DFT results

At the DFT-r2SCAN level, In₃BP₂As₂ (space group #160) shows a density of states within about 0.2 eV of the Fermi level of 0.025 states/eV per atom, a shear modulus (Hill average) of 30.97 GPa, a Young's modulus (Hill average) of 80.95 GPa, an elastic constant C11 of 102.9 GPa, an elastic constant C12 of 52.28 GPa and an elastic constant C13 of 41.38 GPa.
According to DFT-PBE, Zr₂AlC MAX phase (space group #194) has a density of states within about 0.2 eV of the Fermi level of 0.330 states/eV per atom.
According to AM05, Ti₃Sb (space group #223) (under uniaxial strain of -2.4% in the [001] direction) has a density of states within about 0.2 eV of the Fermi level of 1.660 states/eV per atom.
According to r2SCAN+rVV10, TiMoS₄ (space group #6) (using the WMoS₄ cell parameters) has a density of states within about 0.2 eV of the Fermi level of 0.481 states/eV per atom.
At the DFT-PBE level, VW (space group #65) shows a density of states within about 0.2 eV of the Fermi level of 0.927 states/eV per atom and a mean Fermi velocity of 4.799 10⁵ m/s.
According to rSCAN, a sheet of LaYTe6 (+3% biaxial strain in its plane) (remark: doubtful) has a density of states within about 0.2 eV of the Fermi level of 0.263 states/eV per atom.
At the DFT-PBEsol level, hcp Y (space group #194) shows a density of states within about 0.2 eV of the Fermi level of 1.943 states/eV per atom and a mean Fermi velocity of 2.592 10⁵ m/s.
According to DFT-r2SCAN, Zr₂CS MAX phase ((112̄0)-plane biaxial strain: -1.2%) has a density of states within about 0.2 eV of the Fermi level of 0.196 states/eV per atom, an energy relative to the unstrained cell of 5.136 meV/atom and a mean in-plane stress, positive in tension of -4.429 GPa.
At the WC level, a 2D slab of VMoS₂Se₂ shows a density of states within about 0.2 eV of the Fermi level of 0.474 states/eV per atom.
At the DFT (LDA) level, MoReSe4 (space group P-6m2) shows a density of states within about 0.2 eV of the Fermi level of 0.627 states/eV per atom and a largest spin moment on one atom of 0.000 μB.
According to DFT-r2SCAN, NaCl-type ScS has a density of states within about 0.2 eV of the Fermi level of 0.517 states/eV per atom and a mean Fermi velocity of 7.476 10⁵ m/s.
At the DFT-PBE level, CoCuAl (space group #69) shows a density of states within about 0.2 eV of the Fermi level of 0.559 states/eV per atom, a spin polarisation near the Fermi level of -48.51 % and a largest spin moment on one atom of 1.359 μB.
According to r2SCAN+D3(BJ), In3NPAs (space group P3m1) has a density of states within about 0.2 eV of the Fermi level of 0.104 states/eV per atom.
According to DFT-PBEsol, ReRh₃ (space group #194) has a density of states within about 0.2 eV of the Fermi level of 1.134 states/eV per atom.
According to TPSS, CoCuAl₄ (space group #123) has a density of states within about 0.2 eV of the Fermi level of 0.505 states/eV per atom.
At the r2SCAN+rVV10 level, W7Ta (space group C2/m) shows a density of states within about 0.2 eV of the Fermi level of 0.350 states/eV per atom.